Calculated properties

* Ca at the coincidence-site interface formed by joining Cu(111) to Ru(0001), A = 0.72 nm² per solute, coincidence lattice of 13:12 surface meshes, azimuthal rotation 16.1°, Ru strained by -2.7% and -2.7%: r2SCAN (remark: not checked against measurements; an idealized interface, with no sites tried inside the Ru; the conductor would break within itself first) impurity segregation energy at the cleaved Ru surface with respect to a substitutional site in the Cu bulk (negative values favour segregation) -2.96 eV
* fcc Cu Σ19(331)[1-10] STGB containing a solute Ta atom, Γ = 1/1.11 atoms/nm²: r2SCAN (remark: not checked against measurements) E(solute at its most stable site on either fracture surface) − E(solute on a substitutional site in bulk Cu) -0.35 eV